a substitutional fluorine impurity (F_O) in an amorphous oxide of In and Ga in the atomic ratio 3:1 (O site with d(O–Ga) = 1.82 Å and d(O–In) = 2.23, 2.24 Å in the defect-free cell) was studied in DD-PBE0 (remark: a learned potential made the glass; not checked against measurements; one site in one model), where its transition level ε(+1/-1) measured down from the CBM equals -1.17 eV.
A B atom (in BCl; bonded to Cl, and to 2 O of the surface) of the adsorbed product of the step O-H* + O-BCl2* → (O)2BCl* + HCl (earlier: BCl3 binds at O-H and loses Cl as HCl) on hydroxylated α-Al2O3(0001), with 15.3 bridging OH per nm² (coverage 0.73 per nm²) was studied in r²SCAN ΔSCF on r²SCAN+rVV10 geometries (remark: its lab check passed, but had no case like this; the product may have lower forms), where its B 1s binding energy (referenced to the vacuum level of the adsorbate-free surface, calibrated to one measured line) equals 196.72 eV.
polar orthorhombic ZrO2 (space group 29) with cation-site Y at 12.5% and compensating O vacancies on 3.12% of the O sublattice ((111) film, in-plane biaxial strain 0%, a single quasi-random Zr28Y4O62 configuration) was studied in r²SCAN+rVV10 (remark: not checked against measurements; a more distorted form of the stress-free polar phase is lower), where its cell parameter a equals 5.280 Å, its b-axis lattice constant equals 5.106 Å and its lattice constant c equals 5.160 Å.
Within HSE06-D3(BJ)//r²SCAN+rVV10, the reaction [C2F3O2]* + Ru(tmm)(CO)3 → [C2F3O2]Ru(tmm)(CO)2* + CO (Ru(tmm)(CO)3 = tricarbonyl(trimethylenemethane)ruthenium) at a full inhibitor layer of CF3COOH (bound by CF3COOH + NH2* → C2O2F3* + NH3; 3.4 per nm²), less one molecule per cell, on amorphous Si3N4 film surface with NH2 and NH site densities of 4.3 and 4.3 nm⁻², respectively (1.16 nm² surface unit cell) (remark: not checked against measurements; its edge-sharing tetrahedra may be unusually reactive; one patch of a glass that a learned potential made; the separated products may be too high; the slab has a lower form) is found to have a ΔEr for non-interacting reactants going to non-interacting products of 1.07 eV.
A surface Zr atom (bonded to 7 O; 1.4 Å below the adsorbate-free surface's top heavy atom) beside reacted ClF3 (split into ClF (on O and Zr) and 2 × F (on Zr)) on pristine monoclinic ZrO2(-111) (at a coverage of 0.75/nm²) was studied in HSE06 ΔSCF on r²SCAN+rVV10 geometries (remark: its lab check passed, but had no case like this; its calibration, in a metal, may not carry over; other products may be lower; less sure for a transition metal in a compound), where its Zr 3d5/2 binding energy (referenced to the vacuum level of the adsorbate-free surface, calibrated to one measured line) equals 186.84 eV.
the Ar + Tc system (two neutral atoms in free space) (energetically most favorable electronic state identified) was studied in scalar-relativistic r²SCAN, where its highest occupied orbital eigenvalue εH at 0.6 Å equals -5.28 eV, its highest occupied orbital eigenvalue εH at 0.7 Å equals -5.33 eV, its highest occupied orbital eigenvalue εH at 0.8 Å equals -5.08 eV, its highest occupied orbital eigenvalue εH at 0.9 Å equals -4.26 eV, its highest occupied orbital eigenvalue εH at 1 Å equals -4.43 eV and its highest occupied orbital eigenvalue εH at 1.1 Å equals -4.91 eV.
the electron-attachment-induced cleavage of vapor-phase GeCl3(NCO) into neutral GeCl2(NCO) and the atomic chlorine anion was studied in B2GP-PLYP-D3(BJ)//ωB97X-D3(BJ) (remark: not checked against measurements), where its thermodynamic threshold energy at 0 K equals 0.33 eV.
Within PBE0-D3(BJ)//ωB97X-D3(BJ), the gas-phase ion-pair formation e⁻ + Al(dmae) → Al⁺ + dmae⁻ + e⁻ (dmae: 2-dimethylaminoethoxo) (remark: not checked against measurements) is found to have a thermodynamic threshold energy at 0 K of 9.53 eV.
an O vacancy with added H and F near the interface of amorphous SiO2 on amorphous InGaZnO4 (model 2) (6.6 Å into the amorphous InGaZnO4 from interface 1) was studied in r2SCAN (remark: one site in one model; shallow levels aren't counted), where its lowest-formation-energy charge state across the whole amorphous InGaZnO4 band gap equals 2 e.
Within PW6B95-D3(BJ)//ωB97X-D3(BJ), the gas-phase reaction HfCpCl3 + SiF(OH)(OSiH3)2 → Hf(OSiF(OSiH3)2)CpCl2 + HCl (second reactant: a molecular model of a silanol beside a fluoride; surface modeled: silica) (remark: not checked against measurements; the saddle lies below the separated products) is found to have a H(TS) − H(separated reactants) at 298 K on the singlet (S = 0) surface of -13.6 kJ/mol.
A C atom (in C9H24N3Zr; bonded to 2 H, N and C; one of 3 alike) of the adsorbed product of the step O-H* + Zr(NEtMe)4 → O-Zr(NEtMe)3* + HNEtMe on α-cristobalite SiO2(101) with 4.9 single silanols per nm² (coverage 0.61 per nm²) was studied in r²SCAN on r²SCAN+rVV10 geometries (remark: the product may have lower forms), where its net Bader charge of the carbon atom in the ground state equals 0.41 e, its Bader atomic charge q(C) in the core-hole final state, hole charge counted equals -0.73 e, its adsorbate Bader electron gain in the core-hole state (overstates charge transfer) equals 0.08 and its range (max − min) of C 1s shifts over like atoms in the initial-state approximation equals 0.24 eV.
the conversion of adsorbed TiCl4 and adsorbed AlCl2 into adsorbed AlCl3 and adsorbed TiCl3 on Al-terminated Al3Ti(110) was studied in r²SCAN+rVV10//rev-vdW-DF2 (remark: this method puts whole depositions too far uphill; may include the slab's own magnetism), where its reaction energy E_rxn, non-interacting separate adsorbates equals 0.08 eV.
NH3* → NH2* + H* on Ru/Si-terminated RuSi(110) with the CsCl structure was studied in r²SCAN+rVV10//rev-vdW-DF2 (remark: the same calculation in rev-vdW-DF2 missed its lab check), where its forward activation barrier from the adsorbed reactant equals 1.62 eV and its transition-state energy referenced to the vapor-phase reactant equals 0.52 eV.
Within LAK, IrGe (space group Pnma) (r2SCAN structure, axes b < a < c) is found to have a specific Sharvin conductance, (111) plane of 0.741 ×10¹⁵ S/m².
the Σ65 (11 3 0)[001] symmetric tilt grain boundary in bcc Mo was studied in r²SCAN + Landauer transport (remark: this method missed its lab check), where its area-specific resistance equals 0.604 fΩ m², its 1 − T̄ (T̄ = mean electron transmission probability) equals 42.6 % and its specific Landauer conductance (per unit area) equals 0.7058 ×10¹⁵ S/m².
A Ga atom (bonded to 4 O; 2.64 Å from the defect) at interstitial H (charge +1; as a hydroxyl; nearest metals Ga at 2.4 Å, Ga at 2.5 Å, Ga at 2.5 Å, Ga at 2.6 Å and Zn at 2.8 Å) in amorphous InGaZnO4 of low density (5.24 g/cm³) was studied in HSE06 on r²SCAN geometries (remark: such values missed their lab check; a learned potential made the glass), where its quadrupole interaction constant C_Q of the ⁷¹Ga nucleus equals -17.1 MHz.
Sn occupying a single Si vacancy 3.1 Å below the δ-Ni2Si(100) surface with Ni termination (axis convention b < a < c) was studied in rev-vdW-DF2, where its signed vertical distance of Sn above the clean slab's top atoms equals -3.04 Å, its Δr(Sn) relative to the lattice site equals 0.05 Å, its distance from the tin atom to its nearest nickel neighbor equals 2.45 Å, its q_Bader(Sn) equals 0.50 e and its largest host-lattice atomic displacement u_max equals 0.25 Å.
the reaction cyclo[C(CH2CH3)(SiI3)CHCHCHCH]* → cyclo[C(CH2CH3)(SiI2)CHCHCHCH]* + I* on Si-terminated NiSi2(111) was studied in harmonic transition-state theory on RPBE//rev-vdW-DF2 (remark: the barrier may be too low, as DFT didn't follow the whole path; the reactant is unbound in this method, so this means little), where its log10 of the forward rate constant in s⁻¹ at 200 °C equals 3.2, its log10 of the forward rate constant in s⁻¹ at 300 °C equals 4.9 and its log10 of the forward rate constant in s⁻¹ at 400 °C equals 6.1.
EtSH adsorbed on Si(100)-(2×1), with one Cl on each dimer atom (adsorbed as the whole molecule, 0.85 per square nanometre) was studied in RPA+rSE@PBEsol//r²SCAN+rVV10 (remark: not checked against measurements), where its E_ads (negative for stable adsorption) equals -0.27 eV.
the aqueous oxidation of the Si-H bond of Si(AsH2)(SiH3)(OH)-H (a cluster model of silicon with arsenic) by HO2⁻ (3 additional explicit water molecules, 1 M etchant, stepwise oxidation) was studied in PBE0-D3(BJ)/SMD//B3LYP-D4 (remark: this method missed its lab check; the change with temperature is unreliable), where its log10 of the pseudo-first-order Eyring rate constant per bond in s⁻¹ at 80 °C and 1 mol/L etchant equals 3.3.
Within r²SCAN+rVV10, the reaction Si-H + H2S → Si-SH + H2 of one molecule with one Si-H bond in hydrogenated amorphous silicon carbonitride (SiCN:H) with 39% H (modelled as Si36N22C28H54) (at one 1.49 Å bond picked for a low transition state, with the attacked Si bonded to 1 H, 2 N and 1 C, and the leaving H to 1 Si) (remark: barely checked against measurements; the glass is a bond-switching model; other bonds change too; probably about 0.2 eV too low, to judge by coupled cluster on molecules) is found to have a transition state energy ETS (referenced to the free gas and pristine glass) of 1.35 eV and an activation energy relative to the molecule's lowest-energy state next to the bond of 1.84 eV.
gaseous Si(O)HMe (name: hydrido(methyl)oxosilicon) was studied in ωB97M-V without VV10//ωB97X-D3(BJ) (remark: not checked against measurements), where its static electronic polarizability (αxx + αyy + αzz)/3 equals 6.23 Å3.
Within DD-PBE0, a substitutional fluorine impurity (F_O) in an amorphous oxide of Ga and Zn in the atomic ratio 1:1 (for EF at the conduction band minimum and ½F2 and ½O2 reservoirs, at the oxygen site formerly bound to gallium at 1.92 and 1.96 Å and zinc at 2.00 and 2.21 Å) (remark: a learned potential made the glass; not checked against measurements; one site in one model) is found to have a formation energy at charge +1 of 0.30 eV.
Al_Si in zircon-type HfSiO4 (charge +1, spin 1, about C2 symmetry, nucleus: O with 1 Si at 1.63 Å and 2 Hf at 2.11 to 2.32 Å, 2.79 Å from the atom with the most spin, mean of 2 alike) was studied in HSE06 (remark: a lower, rearranged state exists), where its site-projected net spin of p character (PAW sphere) equals 0.030 electrons.
A surface Ru atom (bonded to 6 Al and 4 Ru, and to Cl and Al of the adsorbate; 0.1 Å above the adsorbate-free surface's top heavy atom) beside reacted AlMeCl2 (split into CH3AlCl (on Ru) and Cl (on Al and Ru)) on bare RuAl(110) (coverage 1.00 per nm²) was studied in r²SCAN ΔSCF on r²SCAN+rVV10 geometries (remark: its lab check passed, but had no case like this; other products may be lower), where its binding energy offset of the ruthenium 3d5/2 photoemission peak from the substrate's own peak equals 0.14 eV, its Ru 3d5/2 XPS shift due to initial-state effects, measured from the substrate's own peak equals 0.20 eV and its ΔBE_final(Ru 3d5/2) vs. substrate peak equals -0.06 eV.
the gas-phase reaction InCl3(NCMe) → InCl3 + MeCN (NCMe: acetonitrile) was studied in ωB97M-V//PBE0-D3(BJ) (remark: this method missed its lab check), where its bond dissociation enthalpy at 298 K equals 87.7 kJ/mol, its Gibbs energy change on reaction at 298 K and 1 bar equals 49 kJ/mol, its Gibbs energy change on reaction at 500 K and 1 bar equals 21 kJ/mol and its Gibbs energy change on reaction at 700 K and 1 bar equals -8 kJ/mol.
wurtzite GaN containing 33.3 at.% indium relative to total cations ((0001) thin film, -3% epitaxial strain, one Ga32In16N48 SQS supercell, lowest unconstrained path found for ferroelectric switching of 48 f.u.) was studied in r2SCAN (remark: not checked against measurements), where its ΔEsw (switching barrier) equals 111.7 meV per formula unit.
Within r2SCAN, an O atom (bonded to 1 Ga and 3 Zn; 3.56 Å from the defect) at interstitial H (charge +1; as a hydroxyl; nearest metals Ga at 2.5 Å, Zn at 2.5 Å, Zn at 2.5 Å, Zn at 2.6 Å and Zn at 2.9 Å) in amorphous phase of In-Ga-Zn-O with 1:1:4 cation stoichiometry (remark: not checked against measurements; a learned potential made the glass; without the cell's charged background, about 0.2 eV higher per unit of positive charge; with the core hole its sign may differ) is found to have an initial-state O 1s core-level binding energy shift relative to the O average in the defect-free film of 0.16 eV and a ΔEB(O 1s, initial state) with respect to the same site in the defect-free cell of 0.06 eV.
the reaction Si(CH3)2(N(C(CH3)(NCH3))(CH3))* → Si(CH3)(N(C(CH3)(NCH3))(CH3))* + CH3* on Ru(0001) was studied in harmonic transition-state theory on rev-vdW-DF2 (remark: this method missed its lab check on barriers), where its log10 of the forward rate constant in s⁻¹ at 200 °C equals 8.6, its log10 of the forward rate constant in s⁻¹ at 300 °C equals 9.4, its log10 of the forward rate constant in s⁻¹ at 400 °C equals 10.0 and its log10 of the reverse reaction rate per site in s⁻¹ at unit coverages and 300 °C equals 3.6.
the reaction N2H4* → 2 NH2* on Ir(111) precovered with 7.8 NH per nm² (1.03 nm² cell) was studied in rev-vdW-DF2 (remark: this method missed its lab check on clean surfaces' barriers; the barrier may be too high, as the path starts above the reactants' lowest state; the layer rearranges into a higher form than its reference, and a lower one may exist; any barrier to entering the layer is left out), where its transition-state energy referenced to the vapor-phase reactant equals -0.22 eV.
Within harmonic transition-state theory on optB88-vdW//rev-vdW-DF2, the reaction Ti(C6H6)* → Ti* + C6H6* on Si-terminated C54-TiSi2(111) (remark: the same calculation in rev-vdW-DF2 missed its lab check on barriers; only an estimate, as no saddle converged) is found to have a log10 of the forward rate constant in s⁻¹ at 200 °C of -1.6, a log10 of the forward rate constant in s⁻¹ at 300 °C of 1.0, a log10 of the forward rate constant in s⁻¹ at 400 °C of 2.9 and a log10 of the reverse reaction rate per site in s⁻¹ at unit coverages and 300 °C of 11.8.
the gas-phase ion-pair dissociation e⁻ + LuI2 → LuI⁺ + I⁻ + e⁻ was studied in PBE0-D3(BJ)//ωB97X-D3(BJ) (remark: not checked against measurements), where its thermodynamic threshold energy at 0 K equals 7.07 eV.